{"formula": "LaAcH6", "sg": "R-3m", "xc": "r2SCAN shifted to the HSE06 gap", "calculated offset of the absorption onset above the band gap [eV]": 0.61, "photon energy hν at the 10 per micron onset of direct absorption [eV]": 2.46, "589 nm absorption coefficient due to k-conserving transitions [per μm]": 6.7, "photovoltaic efficiency limit of a 0.5 μm film from direct optical transitions [%]": 14.2}
{"formula": "monoclinic MnSb2S4", "sg": "C2/m", "xc": "r2SCAN+rVV10 shifted to the HSE06 gap", "calculated offset of the absorption onset above the band gap [eV]": 0.37, "photon energy hν at the 10 per micron onset of direct absorption [eV]": 2.57, "589 nm absorption coefficient due to k-conserving transitions [per μm]": 0.28, "photovoltaic efficiency limit of a 0.5 μm film from direct optical transitions [%]": 15.7}
{"formula": "NaMg4Bi3", "sg": "R-3m", "xc": "r2SCAN+rVV10 shifted to the HSE06 gap", "calculated offset of the absorption onset above the band gap [eV]": 0.71, "photon energy hν at the 10 per micron onset of direct absorption [eV]": 1.85, "589 nm absorption coefficient due to k-conserving transitions [per μm]": 16, "photovoltaic efficiency limit of a 0.5 μm film from direct optical transitions [%]": 11.2}
{"formula": "Na6Po2O", "sg": "P-3m1", "xc": "r2SCAN shifted to the HSE06 gap", "calculated offset of the absorption onset above the band gap [eV]": 0.25, "photon energy hν at the 10 per micron onset of direct absorption [eV]": 2.76, "589 nm absorption coefficient due to k-conserving transitions [per μm]": 5.4, "photovoltaic efficiency limit of a 0.5 μm film from direct optical transitions [%]": 24.1}